Calculated properties

| Compound | Symmetry | System | Theory | Remark | Result |
|---|---|---|---|---|---|
| reaction MoOCl<sub>3</sub>* + Si* → MoOCl<sub>2</sub>* + SiCl* on the Mo(110) surface | - | - | RPBE//rev-vdW-DF2 | - | transition-state energy relative to the separately adsorbed reactants 1.07 eV |
| homogeneous gas-phase protolytic reaction between SiHCl<sub>3</sub> and (CH<sub>3</sub>)<sub>3</sub>CNH<sub>2</sub> producing SiCl<sub>3</sub>NHC(CH<sub>3</sub>)<sub>3</sub> and H<sub>2</sub> | - | - | transition-state theory with Eckart tunneling on ωB97M-V//ωB97X-D3(BJ) | this method missed its lab check on rates | log10 rate constant (cm3 molecule-1 s-1, 100 °C, high-P limit) -34.5; log10 rate constant (cm3 molecule-1 s-1, 200 °C, high-P limit) -30.6; log10 rate constant (cm3 molecule-1 s-1, 300 °C, high-P limit) -28.0; log10 rate constant (cm3 molecule-1 s-1, 400 °C, high-P limit) -26.1 |
| substitutional Ir on the Ru site in amorphous Ru<sub>50</sub>Zr<sub>50</sub> | - | averaged over sites | DFT (r2SCAN) | this method missed its lab check; a learned potential made the glass; sites were chosen for an easy hop of the host's atom | vacancy-assisted diffusion activation energy measured from the Ru self-diffusion value (difference of migration barriers, less the binding to the vacancy) 0.11 eV |
| exchange reaction SiCl(CH<sub>3</sub>)<sub>3</sub>(g) + AlH<sub>3</sub>(g) → SiHCl(CH<sub>3</sub>)<sub>2</sub>(g) + AlH<sub>2</sub>(CH<sub>3</sub>)(g) | - | - | CCSD(T)//ωB97X-D3(BJ) | not checked against measurements | enthalpy of activation at 298 K (singlet pathway, from separated reactants) 97.1 kJ/mol |
| a-In–Ga–Zn–O with cation ratio In:Ga:Zn = 1:3:6 | - | Zn atom (bonded to 5 O at 1.96 to 2.19 Å), quenched sample no. 4, free of defects | HSE06 on r2SCAN geometries | such values missed their lab check; a learned potential made the glass | C_Q (e²qQ/h) of ⁶⁷Zn 22.0 MHz |
| a free-standing (211) film of 5 cation layers cut from antipolar orthorhombic (Pbca) Hf0.5Zr0.5O2 | - | indexed on a 10.0 × 5.2 × 5.1 Å cell, Hf and Zr in alternate planes, with 8 H2O taken up on each face per 90 Å² cell | r2SCAN+rVV10 | not checked against measurements; some molecules are loosely bound and turn easily; sensitive to the arrangement of H | bulk-referenced out-of-plane strain between cation planes 1 and 2 (labeled from the higher-vacuum-level side) -0.3 %; bulk-referenced out-of-plane strain between cation planes 2 and 3 (labeled from the higher-vacuum-level side) 0.1 %; bulk-referenced out-of-plane strain between cation planes 3 and 4 (labeled from the higher-vacuum-level side) 0.1 %; bulk-referenced out-of-plane strain between cation planes 4 and 5 (labeled from the higher-vacuum-level side) -0.1 % |
| gas-phase dissociation Sn(OtBu) → Sn + OtBu | - | - | r2SCAN-D4//ωB97X-D3(BJ) | not checked against measurements; an atom's spin-orbit lowering may be too small | D_0 3.17 eV |
| clean Cu(111) | - | C atom (bonded to 3 H and C) of intact adsorbed BuNH2, areal coverage of 1.14 per square nanometer | r2SCAN ΔSCF on r2SCAN+rVV10 geometries | not checked against measurements; the hole is probably overscreened in this small cell | core-level C 1s binding-energy shift (relative to C bonded to 3 H and C in gaseous BuNH2, after adding the adsorbate-free surface's work function) -0.77 eV; final-state (screening) part of the C 1s shift (relative to C bonded to 3 H and C in gaseous BuNH2, after adding the adsorbate-free surface's work function) -1.77 eV |
| a Si dangling bond (backed by two Si and one Ge) near the interface of HfO2/SiO2 on Si0.5Ge0.5(001) strained to Si | - | 0.5 Å into the Si0.5Ge0.5 from interface 1, the upper (001) face of Si0.5Ge0.5 against SiO2, total charge 0, reaction: Si• + H2 → Si-H + H | HSE06 + transition-state theory with a kT/h prefactor | one path at one site in one model; the bonds that change differ from those named; the released atom ends up bonded, not free; this method missed its lab check | base-10 logarithm of the zero-point-corrected forward rate in s⁻¹ at 125 °C -3.5; base-10 logarithm of the zero-point-corrected forward rate in s⁻¹ at 400 °C 3.4; log10 k_−1 (k_−1 in s⁻¹, reverse step, ZPE-corrected) at 125 °C -0.4; log10 k_−1 (k_−1 in s⁻¹, reverse step, ZPE-corrected) at 400 °C 5.3 |
| layered hexagonal Al<sub>0.75</sub>Sc<sub>0.25</sub>N doped with 2.08 cat% Gd, held flat | - | cell and ions relaxed to zero stress, single Al<sub>35</sub>Sc<sub>12</sub>GdN<sub>48</sub> SQS cell | DFT-LDA | not checked against measurements | lattice constant a 3.392 Å; c-axis lattice constant 4.223 Å |
| non-crystalline Al<sub>2</sub>O<sub>3</sub> with 7.2 surface OH groups per square nanometer | - | reaction O-[C4H12NSi]* + MoF6 → O-MoF5* + [C4H12NSi]F at a full inhibitor layer of bis(dimethylamino)dimethylsilane (bound by SiMe2(NMe2)2 + H* → SiC4H12N* + C2H7N; 1.8 per nm²), in-plane cell area 1.11 nm², pressure of the gas 10 Pa | transition-state theory on rev-vdW-DF2//r2SCAN+rVV10 | not checked against measurements; an unconfirmed saddle; one patch of a glass that a learned potential made; the slab has a lower form; with estimated vibrations | log10(r<sub>net</sub> / s⁻¹) per site at 250 °C, competing reactions neglected -3.8; log10(r<sub>net</sub> / s⁻¹) per site at 400 °C, competing reactions neglected -3.1; log10(r<sub>net</sub> / s⁻¹) per site at 550 °C, competing reactions neglected -2.6 |
| Se-site As in free-standing 1T-ZrSe<sub>2</sub> single layer | - | - | dielectric-dependent range-separated hybrid r2SCAN | such values missed their lab check | charge-state transition level (+/-) referenced to the VBM 0.54 eV; charge-state transition level (+/-) under the CBM 1.29 eV; (+1/-1) charge transition level relative to the vacuum level -5.96 eV |
| free pair of neutral potassium and osmium atoms | - | zero of energy at infinitely separated atoms, lowest electronic state obtained | scalar-relativistic LDA | not checked against measurements; lacks spin-orbit coupling, which matters here | potential energy of interaction with the atoms 1.6 Å apart 6.924 eV; potential energy of interaction with the atoms 1.8 Å apart 1.664 eV; potential energy of interaction with the atoms 2 Å apart -0.188 eV; potential energy of interaction with the atoms 2.2 Å apart -1.199 eV; potential energy of interaction with the atoms 2.4 Å apart -1.700 eV |
| O dangling bond (backed by one Si) with added H near the interface of SiO2 on Si(001) (model 3) | - | depth in a-SiO<sub>2</sub> = 5.4 Å, relative to interface 1 | DFT (r2SCAN) | one site in one model; this method missed its lab check | O–H interatomic distance, q = 0 0.963 Å; O-H stretch harmonic vibrational frequency in the 0 charge state 3751 1/cm; fundamental O-H stretch frequency (anharmonic), charge state 0 3546 1/cm; harmonic O–²H stretching frequency, charge state 0 2731 1/cm; anharmonic stretch wavenumber of the O-D bond, charge 0 2622 1/cm |
| monoclinic HfO2 | P21/c | Te on O's site, on the O site with 4 Hf neighbours at a mean 2.20 Å, net spin 0 μB at charge +6 and 1 μB at charge +5 | hybrid DFT (HSE06) | it has rearranged away from the named sites; one charge is never the lowest (negative U); an unsure charge correction; one vibration describes it poorly; such values missed their lab check | S<sub>HR</sub> in charge state +6, from the geometry of charge state +5 32; effective phonon energy ħΩ in charge state +6, along the +6/+5 configuration coordinate 48 meV; S<sub>HR</sub> in charge state +5, from the geometry of charge state +6 66; effective phonon energy ħΩ in charge state +5, along the +6/+5 configuration coordinate 32 meV; FWHM at 0 K of the luminescence from electron capture by a centre of charge +6 0.44 eV |
| gaseous BCl3(OH2) | - | - | PBE0-D3(BJ) | - | shortest B–Cl bond distance between the central atom and a ligand 1.790 Å; largest B-Cl separation between central B and a ligand Cl 1.820 Å; B-O bond length (central atom to ligand) 1.656 Å; partial charge on the central B from IAO population analysis 0.19 e; QTAIM charge on the central B 2.08 e |
| Si at the Σ5 (310)[001] symmetric tilt grain boundary in fcc Ir | - | interstitial solute, areal density 1.07 nm⁻² | DFT (r2SCAN) | - | smallest distance between an silicon atom and any iridium atom 2.34 Å; Bader-analysis charge state of the silicon solute (negative = electrons gained) 1.74 e; increase in normal expansion over the pure, solute-free grain boundary 0.09 Å |
| electron-attachment-induced CF<sub>3</sub> loss from gas-phase AlH<sub>2</sub>(CF<sub>3</sub>) giving AlH<sub>2</sub>⁻ | - | - | B2GP-PLYP-D3(BJ)//ωB97X-D3(BJ) | not checked against measurements | thermochemical onset at 0 K 2.41 eV |
| OsAl | Pm-3m | carbon trapped by the aluminum vacancy, C with 4 Os and 1 Al neighbors | DFT (r2SCAN) | rough, from a coarse k-mesh | trace of the relaxation volume tensor -1.7 Å³ |
| CHCCHCCHCHO/Ru(0001) | - | - | detailed balance with unit sticking on RPBE//rev-vdW-DF2 | the same calculation in rev-vdW-DF2 missed its lab check on binding energies | common logarithm of the desorption rate coefficient k<sub>des</sub> in s⁻¹ at 200 °C -23.7; common logarithm of the desorption rate coefficient k<sub>des</sub> in s⁻¹ at 300 °C -15.8; common logarithm of the desorption rate coefficient k<sub>des</sub> in s⁻¹ at 400 °C -10.3 |
| a-In–Ga–Zn–O with cation ratio In:Ga:Zn = 3:1:2 | - | O atom (neighbours Zn at 1.79 Å (which has 3 O), In at 2.06 Å (5 O), In at 2.06 Å (5 O); 3.19 Å from the defect) at an O vacancy (charge +2; the missing O was bonded to 2 In, 1 Ga and 1 Zn; nearest metals In at 2.1 Å, In at 2.3 Å, Ga at 2.4 Å, Zn at 2.9 Å and Ga at 3.3 Å), broadening width 1 eV, energies corrected to reproduce the experimental peak in ZnO | r2SCAN with half a core hole | not checked against measurements; a learned potential made the glass; includes a lasting rearrangement of the glass | peak absorption cross section at the oxygen K edge (1st peak out of 3) 0.98 Mb; peak absorption cross section at the oxygen K edge (2nd peak out of 3) 0.99 Mb; O K-edge XAS peak height (absolute cross section, 3rd of 3 peaks) 0.87 Mb |
| the gas-phase reaction Co(acac)(cod) → Co(cod) + acac | - | acac: acetylacetonato, cod: 1,5-cyclooctadiene | r2SCAN-D4//PBE0-D3(BJ) | not checked against measurements; a ground state's spin is unsure | bond dissociation energy at 298 K (as an enthalpy) 411.8 kJ/mol |
| ZnO(0001) (wurtzite, hydroxylated, 5.6 bridging OH/nm²) | - | Zn atom (in C2H5Zn; bonded to C, and to 2 O of the surface) of the adsorbed product of the step O-H* + ZnEt2 → O-ZnEt* + C2H6, areal coverage of 0.92 per square nanometer | r2SCAN on r2SCAN+rVV10 geometries | the slab has an unscreened polarization field; the product may have lower forms | ground-state QTAIM charge of Zn 0.99 e; Bader charge on core-ionised Zn, counting the hole's positive charge 1.54 e; increase in the adsorbate's Bader electron population with the core hole (an overestimate of the charge transfer) 0.27 |
| otherwise hydrogen-terminated Ge(001) 2x1 surface | - | reaction SiH3Cl(g) → SiH2Cl* + H* (dissociative adsorption) at the two atoms of one dimer (bare Ge and bare Ge), surface cell area 2.56 nm² | r2SCAN+rVV10 | not checked against measurements | adsorption energy before reaction (negative if bound) -0.40 eV; ΔE<sub>rxn</sub> from the separated reactants to the product -1.76 eV |
| A-type lanthana | - | O self-interstitial (O<sub>i</sub>), charge +1, spin 1/2, about Ci symmetry, nucleus: La with 7 O at 2.29 to 2.73 Å, 2.6 Å from the atom with the most spin, mean of 2 alike | r2SCAN on HSE06 geometries | this charge is never the stable one; the isotropic part lacks core polarization | isotropic hyperfine constant a<sub>iso</sub> of ¹³⁹La -4.17 MHz; b(¹³⁹La) (A∥ = a<sub>iso</sub> + 2b) 3.59 MHz |
| clean RuAl(110) surface | - | surface Ru atom (bonded to H, 6 Al and 4 Ru; 0.1 Å above the adsorbate-free surface's top heavy atom) beside reacted SiH(NMe2)3 (split into C6H18N3Si (on Ru) and H (on Ru)), areal coverage of 1.00 per square nanometer | r2SCAN+rVV10 | other products may be lower | d_Ru-H 1.86 Å; length of the shortest ruthenium–aluminum bond 2.57 Å; max. Ru-Al bond distance 2.62 Å; shortest Ru–Ru bond length 2.95 Å; largest bonded Ru–Ru distance 3.03 Å |
| solid Ru(C9H12)(acac)2 (C9H12 has SMILES C1=CC2CC=CC(C1)C2) | - | molecular crystal, space group P-1, 2 formula units per primitive cell | rev-vdW-DF2 | - | average Ru-O bond distance 2.077 Å; average Ru-C bond distance 2.197 Å; shortest intermolecular C···H distance 2.65 Å; shortest H···H contact between neighboring molecules 2.12 Å; shortest intermolecular O···H distance 2.52 Å |
| substitutional N at the O site in a-InGaZnO with In:Ga:Zn = 1:1:4 | - | on a fourfold-coordinated O site with Ga (1.84, 1.88 Å) and Zn (2.02, 2.25 Å) neighbors in the defect-free host | DFT (r2SCAN) | a learned potential made the glass; not checked against measurements, and a related check on crystals missed; a single hole may be bound too weakly; one site in one model; includes a lasting rearrangement of the glass | charge-state transition level (0/-) under the CBM 0.59 eV; charge-state transition level (0/-) referenced to the VBM 0.57 eV |
| OH-terminated a-WO<sub>3</sub> (4.1 OH/nm²) as a model for tungsten native oxide | - | reaction O-H* + MoCl5 → O-MoCl4* + HCl at a full inhibitor layer of butanethiol (bound by BuSH + OH* → C4H9S* + H2O; 4.1 per nm²), less one molecule per cell,, 1.46 nm² surface unit cell | HSE06-D3(BJ)//r2SCAN+rVV10 | not checked against measurements; from a constrained structure, not a true saddle; one patch of a glass that a learned potential made; the constraint may raise the top; the true top may be higher | apparent barrier (transition state vs. separated reactants) -0.31 eV; ΔE‡ (from the adsorbed state) 1.22 eV; E<sub>TS</sub>(inhibited) − E<sub>TS</sub>(uninhibited), each at its best site -0.06 eV |
| Si(110), with one H on each top Si atom, after adsorbing 3.2 HF per nm² | - | 1.25 nm² cell | HSE06//r2SCAN+rVV10 | a rebuilt layer, which a real surface needn't reach; r2SCAN+rVV10 missed its lab check on level shifts | highest occupied state of the slab's upper half relative to the vacuum level -5.52 eV; LUMO energy of the top half of the slab with respect to the vacuum level -3.78 eV |
| (001)-oriented SrRuO<sub>3</sub>/P4mm-PbTiO<sub>3</sub>/SrRuO<sub>3</sub> heterostructure with SrO-terminated electrodes under short-circuit boundary conditions | - | 17 cation planes thick, ending in TiO2, cubic perovskite SrRuO3 strained to fit the film, abrupt single-domain model, with Sn in place of all the outermost cations at its top interface, polarized toward the top interface, planes counted from the interface that the polarization points away from | r2SCAN+rVV10 | not checked against measurements | DOS at the Fermi level in cation layer 7 3.8e-07 per eV per cation; DOS at the Fermi level in cation layer 8 5.1e-08 per eV per cation; DOS at the Fermi level in cation layer 9 5.9e-08 per eV per cation; DOS at the Fermi level in cation layer 10 2e-08 per eV per cation; DOS at the Fermi level in cation layer 11 2.6e-07 per eV per cation; DOS at the Fermi level in cation layer 12 6.9e-07 per eV per cation |
| bond-breaking step C<sub>2</sub>H<sub>4</sub>* → CH<sub>2</sub>CH* + hydrogen adatom on rhodium (111) with a preadsorbed CH density of 4.0 nm⁻² | - | 1.01 nm² surface supercell | rev-vdW-DF2 | this method missed its lab check on clean surfaces' barriers | forward activation barrier from the adsorbed reactant 0.34 eV; reverse reaction barrier with respect to separately adsorbed products 0.45 eV; ΔE<sub>TS</sub> relative to the clean surface (gas-phase reference for both) 0.08 eV |